With DD-PBE0 on HSE06 geometries, we obtain for the Ge$_\text{Si}$–Zn$_\text{Si}$ complex in Si (charge -1, spin 1/2, about Cs symmetry, nucleus: Si with 4 Si at 2.36 Å, 5.91 Å from the atom with the most spin, mean of 2 alike) (remark: sensitive to the k-mesh) a spin density integrated over the atom's Voronoi cell of 0.014 electrons.
Calculations on the V$_\text{C}$–V$_\text{Si}$ complex in 4H-SiC (4H polytype, charge -1, spin 1/2, on the quasi-cubic site of C and the quasi-cubic site of Si, about Cs symmetry, nucleus: Si with 4 C at 1.80 to 1.92 Å, 4.84 Å from the atom with the most spin, mean of 2 alike) with r2SCAN on HSE06 geometries yield a spin density integrated over the atom's Voronoi cell of 0.005 electrons.
Calculations on W$_\text{i}$ in m-HfO$_2$ (charge -3, spin 1/2, about C1 symmetry, nucleus: W with 4 O at 2.09 to 2.23 Å and 6 Hf at 2.57 to 2.75 Å, part of the defect and with the most spin) with DD-PBE0 on HSE06 geometries (remark: this charge is never the stable one) yield a spin density integrated over the atom's Voronoi cell of 0.449 electrons.
Calculations on the Al$_\text{Si}$–F$_\text{O}$ complex in α-quartz SiO$_2$ (charge +1, spin 1/2, about C1 symmetry, nucleus: Si with 4 O at 1.59 to 1.65 Å, 1.65 Å from the atom with the most spin) with hybrid DFT (HSE06) (remark: HSE06, which gave the structure, may spread the hole too far) yield a spin density integrated over the atom's Voronoi cell of -0.011 electrons, an integrated s spin density inside the atomic PAW sphere of -0.003 electrons, a PAW-sphere p spin population of the atom of -0.007 electrons and a d-orbital spin population in the atom's PAW sphere of -0.004 electrons.
With DD-PBE0 on HSE06 geometries, we obtain for Mg$_\text{Sn}$ in rutile SnO$_2$ [P4$_2$/mnm] (charge 0, spin 1, about C2v symmetry, nucleus: Sn with 6 O at 2.01 to 2.15 Å, 2.15 Å from the atom with the most spin, mean of 2 alike) a spin density integrated over the atom's Voronoi cell of -0.006 electrons.
Calculations on Fe$_\text{Al}$ in α-Al$_2$O$_3$ (charge -1, spin 2, about C1 symmetry, nucleus: Fe with 6 O at 1.95 to 2.16 Å, part of the defect and with the most spin) with DD-PBE0 on HSE06 geometries yield a spin density integrated over the atom's Voronoi cell of 3.686 electrons.
With DD-PBE0 on HSE06 geometries, we obtain for Au$_\text{Si}$ in beta-Si$_3$N$_4$ (charge 0, spin 1/2, about C1 symmetry, nucleus: Au with 4 N at 1.95 to 2.14 Å, part of the defect, 2.14 Å from the atom with the most spin) (remark: the ground state is unsure) a spin density integrated over the atom's Voronoi cell of 0.281 electrons.